Calculated properties

[ωB97M-V//ωB97X-D3(BJ)] protolytic elimination of H2 from SiH2Cl2 + HI to form SiHCl2I in the gas phase: enthalpy of reaction at 298 K = -60.9 kJ/mol, Gibbs free energy change for the reaction at 100 °C and 1 bar = -53.5 kJ/mol, Gibbs free energy change for the reaction at 200 °C and 1 bar = -51.8 kJ/mol, Gibbs free energy change for the reaction at 300 °C and 1 bar = -50.3 kJ/mol, Gibbs free energy change for the reaction at 400 °C and 1 bar = -49.0 kJ/mol
[r2SCAN+rVV10] hydroxylated α-Al2O3(0001), with 15.3 bridging OH per nm², band of the O-H stretch of OH bonded to two Al (the higher in wavenumber of 2 such; 3 modes per cell) at the reacting site before the step O-H* + SiMe2(NMe2)2 → O-SiMe2(NMe2)* + HNMe2, 1.4 nm² cell (remark: such values missed their lab check in r2SCAN+rVV10): ω_harm (intensity-weighted mean) = 3865 cm⁻¹, anharmonic wavenumber ν̃_anh (Morse approximation) = 3678 cm⁻¹, harmonic wavenumber ν̃ of the deuterated analogue (D instead of H) = 2813 cm⁻¹
[LAK on r2SCAN geometries] Te-substituted GaN (P63mc, N-site dopant fraction 2.78%, dopant concentration 1.2×10²¹ cm⁻³), periodic array of neutral dopants, at the undoped r2SCAN lattice, no spin-orbit coupling (remark: the same calculation in HSE06 missed its lab check): m_opt,∥c (undoped host, RBA, matched electron concentration) = 0.427 m_e, conductivity effective mass perpendicular to c (pristine host, rigid-band model, same electron density) = 0.478 m_e
[transition-state theory on r2SCAN+rVV10] bare Cu(111) slab, reaction Ru(tmm)(CO)3 → Ru(tmm)(CO)2* + CO* (Ru(tmm)(CO)3 = tricarbonyl(trimethylenemethane)ruthenium) at a full inhibitor layer of hexanethiol (bound by HexSH → C6H13S* + ½ H2; 6.1 per nm²), 1.48 nm² cell, gas at 10 Pa (remark: not checked against measurements; a surface atom is drawn up, over an unknown barrier; from a constrained structure, not a true saddle; the final products' energy is unknown; with estimated vibrations): log10 of the net rate per site in s⁻¹ at 150 °C, ignoring competing reactions = -99.5, log10 of the net rate per site in s⁻¹ at 250 °C, ignoring competing reactions = -80.6, log10 of the net rate per site in s⁻¹ at 350 °C, ignoring competing reactions = -67.8
[r2SCAN on r2SCAN+rVV10 geometries] porous organosilicate glass (SiCOH) with two methyl groups to three Si (modelled as Si27C18O45H54), one Cl2 molecule, at one cell's lowest site, centred 2.5 Å from the nearest atom of the undisturbed glass, closest contact Cl to H 2.86 Å (remark: not checked against measurements; the glass is a bond-switching model; for the intact gas, which may also react with the glass): ΔE_sol (free gas → dissolved state, negative if exothermic) = -0.18 eV
[HSE06 on r2SCAN geometries] a-In–Ga–Zn–O with cation ratio In:Ga:Zn = 2:1:1, O atom (bonded to 2 In and 1 Zn; 3.33 Å from the defect) at an O vacancy holding one H (charge +1; as H on metal; the missing O was bonded to 1 In, 1 Ga and 2 Zn; nearest metals In at 1.9 Å, Zn at 2.0 Å, Zn at 2.1 Å, Ga at 2.2 Å and Ga at 3.6 Å) (remark: such values missed their lab check; a learned potential made the glass): nuclear quadrupole coupling constant C_Q of ¹⁷O = 4.88 MHz
[ωB97M-V//ωB97X-D3(BJ)] the gas-phase dissociation GeCl2(NH2)⁺ → GeCl(NH2) + Cl⁺ (remark: not checked against measurements): dissociation energy D_0 = 7.20 eV
[RPBE on rescaled r2SCAN geometries (VASP)] Al (Fm-3m, no. 225), substitutional Y solute on the Al site at a coherent (111) twin boundary, relative to its site in the bulk (remark: not checked against measurements; the reference site may not be converged): site energy at 0.0 Å from the fault center (hexagonal stacking) = -0.070 eV, site energy ΔE in a cubic (ABC) stacking environment, 2.3 Å from the central plane of the planar defect = -0.093 eV
[r2SCAN+rVV10] wurtzite AlN with Y on 41.7% of the cation sites, stress-free, one quasi-random Al28Y20N48 cell (remark: this method missed its lab check): basal-plane high-frequency permittivity ε∞,11, 3 ∥ c = 5.37, high-frequency dielectric constant parallel to the c axis = 5.43
[RPBE ΔSCF on r2SCAN+rVV10 geometries] bare RuAl (110) substrate, C atom (bonded to 3 H and Si; one of 3 alike) of intact adsorbed SiMe3Cl, coverage 1.00 per nm² (remark: its lab check passed, but had no case like this; at best metastable, as a reacted form is lower; the hole is probably overscreened in this small cell; a charge-transfer final state, so the main line may lie higher): EB(C 1s) (EF = 0, calibrated to one experimental line) = 285.31 eV
[LAK on r2SCAN geometries] 3C-SiC (F-43m) at a substitutional Ga doping level of 4.5×10²⁰/cm³ (0.926% of Si sites), periodic array of neutral dopants, at the undoped r2SCAN lattice, no spin-orbit coupling (remark: the same calculation in HSE06 missed its lab check; the mass is rough, as the band is strongly mixed): hole optical mass = 0.773 m_e, bare plasma frequency ωp = 0.894 eV
[RPBE-D3//r2SCAN+rVV10] SiF4/AlN(0001) with NH2 and NH3 on the top-layer Al atoms in a 3:1 ratio, coverage 1.00 per nm², intact (remark: not checked against measurements; the slab has an unscreened polarization field): energy of adsorption, negative when adsorption is favorable = -0.30 eV
[transition-state theory on HSE06-D3(BJ)//r2SCAN+rVV10] amorphous SiO2 film surface with an areal OH density of 4.1/nm², RuO4 adsorbed on a full inhibitor layer of CF3COOH (bound by CF3COOH + OH* → C2O2F3* + H2O; 3.4 per nm²), less one molecule per cell,, 1.45 nm² cell, gas at 10 Pa (remark: not checked against measurements; one patch of a glass that a learned potential made; the slab has a lower form; with estimated vibrations): lg θeq for molecular adsorption at 250 °C, with no reactions considered = -7.4
[rev-vdW-DF2] CH3C overlayer on Ru(10-15), 1.35 nm² cell: work function at a coverage of 5.9 per nm² = 3.73 eV, Bader net charge per adsorbed species (mean) at 5.9/nm² = -0.46 e, work function at a coverage of 7.4 per nm² = 3.60 eV, Bader net charge per adsorbed species (mean) at 7.4/nm² = -0.45 e, work function at a coverage of 8.9 per nm² = 3.38 eV, Bader net charge per adsorbed species (mean) at 8.9/nm² = -0.44 e
[r2SCAN + transition-state theory] interstitial H in amorphous In-Ga oxide (In:Ga = 3:1), 180-atom sample no. 8 (remark: a learned potential made the glass; not checked against measurements): isotope ratio of diffusion coefficients DH/DD at T = 100 °C = 1.5, isotope ratio of diffusion coefficients DH/DD at T = 200 °C = 1.5, isotope ratio of diffusion coefficients DH/DD at T = 300 °C = 1.5, isotope ratio of diffusion coefficients DH/DD at T = 400 °C = 1.5
[binary-encounter-Bethe (BEB) theory on Hartree-Fock orbitals with an ωB97M-V threshold] gaseous Ga(NEt2)2, name: bis(diethylamido)gallium (remark: not checked against measurements): total electron ionization (EI) cross-section maximum = 28.7 Å², E(σ_max) for electron-impact ionization = 76 eV
[r2SCAN+rVV10] freestanding (101)-oriented ZrO2 thin film 8 cation layers thick, cut from the ferroelectric orthorhombic Pca2_1 phase, polar axis c, with 3 HF taken up on each face per 37 Å² cell (remark: not checked against measurements; it may have no barrier to the lower form; only metastable): effective co-ordination number of cation layer 1, counting inwards from the face with positive bound polarisation charge = 6.6, effective co-ordination number of cation layer 2, counting inwards from the face with positive bound polarisation charge = 6.8, effective co-ordination number of cation layer 3, counting inwards from the face with positive bound polarisation charge = 6.7, effective co-ordination number of cation layer 4, counting inwards from the face with positive bound polarisation charge = 6.3, effective co-ordination number of cation layer 5, counting inwards from the face with positive bound polarisation charge = 6.5, effective co-ordination number of cation layer 6, counting inwards from the face with positive bound polarisation charge = 6.2
[CCSD(T)//PBE0-D3(BJ)] the gas-phase reaction Ta((CH3)3CN)(N(CH3)2)3 → TaH((CH3)3CN)(N(CH3)2)2 + CH3NCH2 (remark: not checked against measurements): reaction enthalpy at 298 K = 183.7 kJ/mol
[ωB97M-V//r2SCAN+rVV10] Si(111) with a full layer of H, one on each top Si atom, etch step (*Si)GeH(OH)2 → *SiH + Ge(OH)2(g) (Ge(OH)2 leaving), 1.15 nm² cell (remark: r2SCAN+rVV10 missed its lab check on barriers): activation energy = 1.87 eV, Ea,rev (from the adsorbed products) = 1.50 eV
[scalar-relativistic r2SCAN] an isolated pair of neutral Mo and La atoms, lowest electronic state found, the interaction energy over the bare nuclei's repulsion (remark: not checked against measurements): φ(r = 0.35 Å) = 0.0898, φ(r = 0.4 Å) = 0.0707, φ(r = 0.45 Å) = 0.0572, φ(r = 0.5 Å) = 0.0470, φ(r = 0.6 Å) = 0.0320, φ(r = 0.7 Å) = 0.0215
[r2SCAN+rVV10//rev-vdW-DF2] the reaction Mo(C6H6)2* + O* → Mo(cyclo[CCHCHCHCHCH])(C6H6)* + OH* on Mo(110) (remark: the same calculation in rev-vdW-DF2 missed its lab check): activation energy Ea (reference: reactants adsorbed separately) = 1.41 eV
[r2SCAN+rVV10] Si(001)-(2×1) with H on the surrounding sites and one subsurface Sb atom right under the reaction site, reaction Ge2H6(g) → GeH3* + GeH3* (dissociative adsorption) at the two atoms of one dimer (bare Si and bare Si), 2.36 nm² cell: TS bond distance Ge-Si, shorter of the two bonds formed in the reaction = 2.59 Å, distance between Ge and Si at the transition state, the longer of two bonds the reaction forms = 3.75 Å, TS bond length of the Ge–Ge bond that is cleaved = 2.55 Å, lower bound on the imaginary frequency of the transition state = 104 cm⁻¹
[optB88-vdW//rev-vdW-DF2] the reaction SiN* → N* + Si* on Ni-terminated δ-Ni2Si(100) (axes b < a < c) (remark: not checked against measurements; the surface itself rearranges): ΔrE for separately adsorbed species = 0.43 eV
[r2SCAN with HSE06 band edges] β-N4Si3 (P63/m, no. 176), Ti substitutional on Si (remark: less sure for a partly filled d or f shell; the carriers may be the host's own; a charge may not be stable; the host's gap may be too narrow; this method missed its lab check): charge-state transition level (-1/-2) referenced to the VBM = 5.44 eV, charge-state transition level (-1/-2) under the CBM = 0.33 eV
[DFT-r2SCAN] CuAu-ordered GaAlAs2 (P-4m2), Be on Ga's site, an ordered alloy: Q_Bader(Be), q = -1 = 1.58 e
[RPBE//rev-vdW-DF2] reaction H2* → 2 H* on Si-terminated CoSi2(111) precovered with 13.5 Si per nm², 1.12 nm² cell (remark: not checked against measurements): ΔrE for separately adsorbed species = -0.66 eV
[LAK on r2SCAN geometries] low-density amorphous InGaZnO4 (5.24 g/cm³), Ga atom (bonded to 4 O at 1.81 to 1.88 Å), defect-free, quenched sample 5 (remark: such values missed their lab check; a learned potential made the glass): nuclear quadrupole coupling constant C_Q of ⁷¹Ga = -12.2 MHz
[r2SCAN+rVV10] InP(100)-(2×2), ending in P dimers with one H each, etch step *In + *PH2 + HF(g) → *In-F + PH3(g) (HF turning PH2 into PH3; once the site has reacted with 1 HF), 1.39 nm² cell (remark: not checked against measurements; other bonds change too): E_rxn at the best site found, isolated reactants to isolated products = 1.50 eV
[optB88-vdW//rev-vdW-DF2] Ti(CH3NCH2) adsorbate on Al-terminated γ-TiAl (110) (remark: the same calculation in rev-vdW-DF2 missed its lab check): formation energy referenced to solid Ti and gas-phase CH4, NH3 and H2 = 1.04 eV
[RPBE on r2SCAN geometries] Al on Ti's site in amorphous TiN, mean over sites (remark: not checked against measurements; a learned potential made the glass; some hops differ from the host atom's; some hops don't start from their lowest state; sites were chosen for an easy hop of the host's atom): binding energy to a neighboring Ti vacancy (positive = attractive) = 0.19 eV, Q − Q_self for the vacancy hop, with Ti as the self-diffusing atom (barrier difference less binding) = -0.86 eV
[DFT-r2SCAN] HfO2 (P21/c), baddeleyite structure, axes a < b < c, β = 100°, in compression along [010], other stresses relaxed (remark: not checked against measurements; in r2SCAN an instability sets in before the peak; the crystal gives way abruptly): compressive σ_ideal (Cauchy stress, first peak) = 27.0 GPa, compressive engineering strain at peak stress = 10 %
[HISS + transition-state theory with a kT/h prefactor] an O vacancy near the interface of amorphous HfO2 on amorphous InGaZn4O7, 1.8 Å into the amorphous InGaZn4O7 from interface 1, total charge +2, reaction: H in the O vacancy + H on a nearby anion → the vacancy + H2 (remark: one path at one site in one model; the reactants have a lower arrangement; not checked against measurements): log10 of the zero-point-energy-corrected forward reaction frequency in Hz (s⁻¹) at 125 °C = -0.6, log10 of the zero-point-energy-corrected forward reaction frequency in Hz (s⁻¹) at 400 °C = 5.2